Simulation summary

| crystal | symmetry | method | distance to the next valence band [eV] |
|---|---|---|---|
| RaSbO2At | Cmcm | r²SCAN+rVV10 | 0.34 |
| K₂SiH₅F | I4mm | r2SCAN | 2.09 |
| C₂H₉N₉O | P1̄ | r²SCAN+rVV10 | 0.07 |
| BiAl₂SbO₈ | Cmmm | r2SCAN | 0.54 |
| Y₂OTe₂ | C2/m | r²SCAN+rVV10 | 0.01 |
| AtCl₃ | Cmc2₁ | r²SCAN+rVV10 | 0.81 |
| PZO | R3̄ | r²SCAN+rVV10 | 0.81 |
| Pb₂Pm₂O₇ | Fd3̄m | r2SCAN | 0.00 |
| FrRb₂F₃ | Immm | r2SCAN | 0.15 |
| NH₄B₃H₈ | Cmcm | r²SCAN+rVV10 | 0.00 |
| C18H16B2F8N4 | P-1 | r²SCAN+rVV10 | 0.33 |
| Pr₃GeO₅(PO₄) | P2₁/c | r2SCAN | 0.00 |